NbTe4 (niobium tetratelluride) (P4/mcc, #124), (1 0 0) surface, 6.5-Å-thick slab by r2SCAN meta-GGA => mean distance to the nearest neighbour 2.853 Å, distance between the film's outermost nuclei 4.330 Å, shortest distance between two atoms 2.842 Å
Ba3Zn2Ge4 (C2/m, #12) by r2SCAN+rVV10 => formation energy -0.64 eV per atom
PdAg5 (Cmmm), (100) surface, 6.1 Å film by HSE06 hybrid DFT (remark: doubtful: it includes the strain energy of another functional's geometry) => surface energy 0.95 J/m²
Mn2ZnC (R-3m, #166), P dopant on a C site, substituted fraction x = 1/7 by PBEsol+DMFT => largest lasting moment of a d shell in the paramagnet 2.037 μB, largest instantaneous moment of a d shell 2.665 μB
HfTiAg2 (P4mm, #99), (1 1 0) surface, 9.4-Å-thick slab by r2SCAN+SOC => density of states within about 0.2 eV of the Fermi level 0.767 states/eV per atom
LaAuAl (Imm2), (100) surface, 9.2 Å film by DFT (PBEsol) => density of states within about 0.2 eV of the Fermi level 0.872 states/eV per atom
Y2ScIrGa3SnGe (Pm, #6) by r2SCAN meta-GGA => density 7.553 g/cm³, mean distance to the nearest neighbour 2.724 Å, lattice constant a 6.977 Å, lattice constant b 4.197 Å, lattice constant c 6.982 Å, β of the conventional cell 118.7 °
La8Ag2Al (C2/m, #12), (1 1 0) surface, 9.8-Å-thick slab by PET-OMAD-S (machine-learned potential) => surface energy 0.76 J/m²
Hg2Ge2P3As (C2, #5), S dopant on a P site (site 2 of 2), substituted fraction x = 1/12 by r2SCAN meta-GGA => lattice constant a 12.41 Å, lattice constant b 5.806 Å, lattice constant c 5.845 Å, mean distance from the doped site to its 4 nearest neighbours 2.643 Å, change in volume per atom 1.543 %
HfGa2-type TiAl2, Li dopant on a Ti site, substituted fraction x = 1/8 by r2SCAN meta-GGA => lattice constant a 3.948 Å, lattice constant c 24.21 Å, mean distance from the doped site to its 12 nearest neighbours 2.822 Å, change in volume per atom 0.098 %
RhCu7 (Fm-3m, #225), neutral missing Cu atom (next to 12 Cu), 32-atom host supercell by r2SCAN meta-GGA (remark: doubtful: the k-mesh, or the interpolation on it, may be too coarse) => density of states within about 0.4 eV of the Fermi level 0.480 states/eV per atom
In3Al3PAs5 (P1, #1), neutral As on the In site (site 2 of 3), 36-atom host supercell by HSE06 hybrid DFT => calculated widest gap near the Fermi level 1.075 eV, calculated gap between filled and empty levels 1.075 eV